Calculated properties

formula	symmetry	theory	largest shear thickness coupling k2 [%]	largest clamped film e31f [C/m²]	largest harvesting figure [GPa]
B3H4Na3O8	Cc	r2SCAN	5.4	0.61	6.0
CsCuS4	P212121	r²SCAN+rVV10 and r²SCAN	1.2	0.15	0.38
Ag2GeIn2S6	Cc	r2SCAN	2.8	0.23	0.62
B4Ga8O18	Cm	r2SCAN	1.0	0.28	1.1